MgTaAg6 in P4/mmm, tetragonal (on the lattice of MgTaPd6) was studied in DFT-PBEsol, where its bulk modulus equals 226 GPa.
In2GaAlP4 in R3m (+0.8% biaxial strain in the (0001) plane) was studied in DFT-PBEsol, where its hole mass (harmonic mean over directions) equals 0.200 m_e, its energy relative to the unstrained cell equals 1.349 meV/atom and its mean in-plane stress, positive in tension equals 1.221 GPa.
Within r2SCAN+D3(BJ)-ATM, C4H20Cl6Ir2O6 in P-1 (+0.8% biaxial strain in the (001) plane) is found to have an energy relative to the unstrained cell of 0.088 meV/atom and a mean in-plane stress, positive in tension of 0.185 GPa.
Within DFT-PBEsol, KHBr2 in R-3m, rhombohedral is found to have an elastic constant C13 of 9.20 GPa, an elastic constant C33 of 20.23 GPa, an elastic constant C44 of 1.16 GPa, a Poisson's ratio (Hill average) of 0.427, a longitudinal speed of sound in a polycrystal of 2.292 km/s and a transverse speed of sound in a polycrystal of 0.818 km/s.